DFT results

According to HSE06 hybrid DFT, neutral H in an interstitial position in As2InSr2 in Cc (30-atom supercell, referenced to the pure elements) (remark: doubtful: it includes the strain energy of another functional's geometry) has a defect formation energy of -0.36 eV.
According to optPBE-vdW, a Mn-for-Fe substitution (site 1 of 2) in β-iron disilicide (1/8 substitution) has a net spin moment of the cell of 0.996 μB and a largest spin moment on one atom of 0.870 μB.
At the HSE06 hybrid DFT level, a (100) slab of ordered AlP0.8Sb0.2 in I-4 (4.4 Å thick) shows a calculated smallest direct gap of 0.789 eV.
According to r2SCAN meta-GGA, TiZn in P4/mmm has a volume of 15.2 Å³/atom.
At the r²SCAN+rVV10 level, a (010) slab of FeGeNb in Pnma (7.6 Å thick) (remark: doubtful: it includes the strain energy of another functional's geometry) shows a surface energy of 2.05 J/m2.
At the GGA-PBEsol level, monoclinic Co2NiSe4 shows a volume of 15.6 Å³/atom.
At the r2SCAN meta-GGA level, an In-for-Cd substitution (site 1 of 6) in Cd6S2Se5Zn in R3m (1/24 substitution) shows a lattice constant a of 4.238 Å, a lattice constant c of 73.17 Å, a mean distance from the doped site to its 4 nearest neighbours of 2.650 Å and a change in volume per atom of 0.619 %.
At the HSE06 hybrid DFT level, Ga2Rh2Y in P4/nmm (remark: doubtful: it includes the strain energy of another functional's geometry) shows an energy of formation of -1.00 eV/atom.
At the SOGGA level, neutral N in an interstitial position in Ga6LaSc in P4/mmm (supercell size: 32 atoms) shows a density of states within about 0.4 eV of the Fermi level of 0.446 states/eV per atom.
At the BEEF-vdW level, Au substituting for Pd (site 2 of 3) in Hf4RhPd3 in Pm (1 in 12) (remark: doubtful: it includes the strain energy of another functional's geometry) shows a substitution energy of 0.49 eV.
At the r2SCAN meta-GGA level, a (110) slab of AgAuSn in F-43m (11.3 Å thick) (remark: doubtful) shows a density of states within about 0.2 eV of the Fermi level of 0.449 states/eV per atom.
At the GGA-PBEsol level, a (001) slab of SbSc2Se in Pnma (6.7 Å thick) shows a work function of 2.20 eV.
According to GAM, a neutral missing K atom in CsKSb3 in Fmmm (30-atom supercell, referenced to the pure elements) has a defect formation energy of 1.24 eV.
According to r²SCAN+rVV10, a (10-10) slab of MgNi in P63/mmc (12.9 Å thick) has a work function of 4.01 eV.
According to HSE06 hybrid DFT, a (001) slab of P3Ru in P-1 (3.6 Å thick) has a work function of 5.17 eV.
According to HSE06 hybrid DFT, a (001) slab of AuBiCaSe3 in P21/m (9.5 Å thick) has an ionization energy of 5.61 eV.
At the optB86b-vdW level, a (001) slab of Cu4P2Y in P42/mnm (5.6 Å thick) shows a density of states within about 0.2 eV of the Fermi level of 0.348 states/eV per atom.
According to HSE06 hybrid DFT, a neutral Ta antisite on the Pd site (site 3 of 4) in MgPd9Ta2 in P4/mmm (24-atom supercell, referenced to the pure elements) (remark: doubtful: it includes the strain energy of another functional's geometry) has a defect formation energy of 1.45 eV.
At the TASK level, a (001) slab of molybdenum disilicide in Pnma (4.2 Å thick) shows a density of states within about 0.2 eV of the Fermi level of 0.210 states/eV per atom.
According to r2SCAN meta-GGA, a neutral Sb vacancy in InGaAl2Sb4 in P-42m (32-atom cell) has a density of states within about 0.4 eV of the Fermi level of 0.367 states/eV per atom.
According to HSE06 hybrid DFT, a (110) slab of AlPtRuZn in F-43m (8.5 Å thick) (remark: doubtful) has a density of states within about 0.2 eV of the Fermi level of 0.422 states/eV per atom.
According to GGA-PBEsol, a (100) slab of GaIn5Sb6 in C2 (20.5 Å thick) has a calculated smallest direct gap of 0.275 eV.
According to HSE06 hybrid DFT, a neutral Mg vacancy in Mg3Hf3Zr in P63/m (28-atom cell) has a density of states within about 0.4 eV of the Fermi level of 0.675 states/eV per atom.
At the HSE06 hybrid DFT level, a (010) slab of Ag2BaTe2 in Pnma (9.2 Å thick) shows an ionization energy of 4.68 eV.
At the HSE06 hybrid DFT level, a Cd-for-Ca substitution (3-fold site) in AuCa8Pt5 in I-4 (1/16 substitution) shows a density of states within about 0.4 eV of the Fermi level of 0.339 states/eV per atom.
At the PBEsol+U+SOC level, a (010) slab of europium(II) hydride in Pnma (5.4 Å thick) shows an ionization energy of 2.32 eV.
At the GGA-PBEsol level, a (001) slab of MoW2 in Cmcm (6.7 Å thick) shows a surface energy of 3.51 J/m2.
At the HSE06 hybrid DFT level, a (001) slab of C3Ta2Y2 in C2/m (16.3 Å thick) shows a work function of 3.88 eV.
At the DFT-LDA level, an In-for-Hg substitution in ordered Cs0.5Rb0.5Cd0.5Hg0.5Sb in P3m1 (1/4 substitution) (remark: doubtful) shows a net spin moment of the cell of 0.004 μB and a largest spin moment on one atom of 0.000 μB.
At the PET-OMAD-S (machine-learned potential) level, a Cu-for-Ti substitution in NiAs-type titanium monosulfide (1/18 substitution) shows a substitution energy of 2.85 eV.
According to HSE06 hybrid DFT, a (101) slab of HfRu3Sc2 in P4/mmm (9.1 Å thick) (remark: doubtful: it includes the strain energy of another functional's geometry) has a surface energy of 2.50 J/m2.
At the HSE06 hybrid DFT level, a (10-10) slab of PRuTi in P-62m (10.7 Å thick) shows a density of states within about 0.2 eV of the Fermi level of 0.453 states/eV per atom.